| crystal | symmetry | case | theory | remark | result |
|---|---|---|---|---|---|
| Ga₂Mn₂Y₂B | C2/m | +1% (100) biaxial strain | HISS | doubtful: it relaxed to a cell whose proportions differ from the given one's by over 8% | theoretical energy band gap 0.00 eV |
| PbMoF6 | R-3m | - | PET-OMat-S (machine-learned potential) | - | volume per atom 14.7 Å³/atom |
| Ta2ReTe3S3 | Cm | - | r2SCAN+D3(BJ) | - | volume per atom 22.9 Å³/atom |
| GeSnO₃ | R3m | - | MACE-MPA-0 (machine-learned potential) | - | formation energy per atom -1.49 eV atom⁻¹ |